With HSE06//r2SCAN+rVV10, we obtain for hydroxylated β-Ga2O3(010) (terminal OH: 5.8 nm⁻², bridging OH: 5.8 nm⁻²) after 2.9 OH → Cl substitutions per nm² (cell area 1.37 nm²) an E_HOMO of the slab's top half (vs. vacuum level) of -8.66 eV and a lowest unoccupied eigenvalue of the upper half of the slab, aligned to the vacuum level of -3.98 eV. With r2SCAN+rVV10, we obtain for the HF/α-Al2O3(0001) adsorption system (7.3 molecules nm⁻², initially clean surface) (cell area 1.37 nm²) (remark: a rebuilt layer, which a real surface needn't reach) an E_HOMO of the slab's top half (vs. vacuum level) of -7.90 eV and a lowest unoccupied eigenvalue of the upper half of the slab, aligned to the vacuum level of -1.91 eV. With r2SCAN+rVV10, we obtain for initially bare AlN(10-10), after adsorbing 9.7 HF per nm² (0.93 nm² cell) (remark: a rebuilt layer, which a real surface needn't reach) an E_HOMO of the slab's top half (vs. vacuum level) of -6.84 eV and a lowest unoccupied eigenvalue of the upper half of the slab, aligned to the vacuum level of -2.06 eV. With HSE06//r2SCAN+rVV10, we obtain for initially bare amorphous HfO2, after replacing 5.0 O per nm² by S (1.20 nm² cell) (remark: a rebuilt layer, which a real surface needn't reach; one patch of a glass that a learned potential made) an E_HOMO of the slab's top half (vs. vacuum level) of -7.53 eV and a lowest unoccupied eigenvalue of the upper half of the slab, aligned to the vacuum level of -3.40 eV. With r2SCAN+rVV10, we obtain for initially bare Si0.5Ge0.5(100), with buckled dimers (p(2×2)), after adsorbing 1.6 F per nm² (1.23 nm² cell) (remark: one random arrangement of the alloy; this method missed its lab check on level shifts) an E_HOMO of the slab's top half (vs. vacuum level) of -5.56 eV and a lowest unoccupied eigenvalue of the upper half of the slab, aligned to the vacuum level of -4.94 eV. Calculations on initially bare a-InGaZnO4 with 7.7 HF adsorbed per nm² (cell area 1.16 nm²) with r2SCAN+rVV10 (remark: a rebuilt layer, which a real surface needn't reach; one patch of a glass that a learned potential made) yield an E_HOMO of the slab's top half (vs. vacuum level) of -7.13 eV and a lowest unoccupied eigenvalue of the upper half of the slab, aligned to the vacuum level of -4.83 eV. With r2SCAN+rVV10, we obtain for the hydroxylated (0001) surface of wurtzite ZnO with 5.6 nm⁻² bridging OH, after Cl-for-OH exchange of 3.7 nm⁻² (cell area 1.08 nm²) (remark: the polar slab has an unscreened field) an E_HOMO of the slab's top half (vs. vacuum level) of -6.59 eV and a lowest unoccupied eigenvalue of the upper half of the slab, aligned to the vacuum level of -4.88 eV. With HSE06//r2SCAN+rVV10, we obtain for 4H-SiC(0001), with one H on each top Si atom, after adsorbing 2.0 H per nm² (cell area 0.98 nm²) (remark: a rebuilt layer, which a real surface needn't reach; on the hexagonally stacked one of this polytype's two terraces; r2SCAN+rVV10 missed its lab check on level shifts) an E_HOMO of the slab's top half (vs. vacuum level) of -6.73 eV and a lowest unoccupied eigenvalue of the upper half of the slab, aligned to the vacuum level of -3.07 eV. Calculations on hydroxylated rutile SnO2(110), with 4.7 terminal OH and 4.7 bridging OH per nm², after replacing 0.8 OH per nm² by Cl (cell area 1.29 nm²) with HSE06//r2SCAN+rVV10 (remark: sensitive to the slab's thickness) yield an E_HOMO of the slab's top half (vs. vacuum level) of -8.43 eV and a lowest unoccupied eigenvalue of the upper half of the slab, aligned to the vacuum level of -5.19 eV. Calculations on a rearranged model of NH2- and NH-bearing amorphous Si3N4 with HF adsorbed at an areal density of 1.7 nm⁻² (cell area 1.16 nm²) with r2SCAN+rVV10 (remark: a rebuilt layer, which a real surface needn't reach; one patch of a glass that a learned potential made) yield an E_HOMO of the slab's top half (vs. vacuum level) of -4.99 eV and a lowest unoccupied eigenvalue of the upper half of the slab, aligned to the vacuum level of -0.71 eV. With HSE06//r2SCAN+rVV10, we obtain for initially bare rutile TiO2(110), after replacing 0.9 O per nm² by 2 F each (1.15 nm² cell) (remark: a rebuilt layer, which a real surface needn't reach; sensitive to the slab's thickness) an E_HOMO of the slab's top half (vs. vacuum level) of -8.97 eV and a lowest unoccupied eigenvalue of the upper half of the slab, aligned to the vacuum level of -5.11 eV. Calculations on clean Si(100)-p(2×2) with buckled dimers (cell area 1.18 nm²) with HSE06//r2SCAN+rVV10 yield an E_HOMO of the slab's top half (vs. vacuum level) of -5.50 eV and a lowest unoccupied eigenvalue of the upper half of the slab, aligned to the vacuum level of -4.79 eV. With HSE06//r2SCAN+rVV10, we obtain for the hydroxylated MgO(111) surface (13.1 bridging OH per nm²) after substitution of 13.1 OH per nm² with Cl (cell area 0.92 nm²) (remark: a rebuilt layer, which a real surface needn't reach) an E_HOMO of the slab's top half (vs. vacuum level) of -8.21 eV. Calculations on a rearranged form of fluorinated monoclinic ZrO2(-111), with F, after adsorbing 0.8 HF per nm² (1.33 nm² cell) with HSE06//r2SCAN+rVV10 (remark: a rebuilt layer, which a real surface needn't reach) yield an E_HOMO of the slab's top half (vs. vacuum level) of -10.43 eV and a lowest unoccupied eigenvalue of the upper half of the slab, aligned to the vacuum level of -4.19 eV. With HSE06//r2SCAN+rVV10, we obtain for (111)-oriented bixbyite-phase In2O3 with HCl adsorbed on its previously bare surface at an areal density of 5.1 nm⁻² (cell area 1.78 nm²) (remark: a rebuilt layer, which a real surface needn't reach) an E_HOMO of the slab's top half (vs. vacuum level) of -8.05 eV and a lowest unoccupied eigenvalue of the upper half of the slab, aligned to the vacuum level of -5.30 eV. With r2SCAN+rVV10, we obtain for α-cristobalite SiO2(101) with 4.9 F per nm², after replacing 2.5 O per nm² by 2 F each (1.63 nm² cell) an E_HOMO of the slab's top half (vs. vacuum level) of -9.59 eV and a lowest unoccupied eigenvalue of the upper half of the slab, aligned to the vacuum level of -2.39 eV.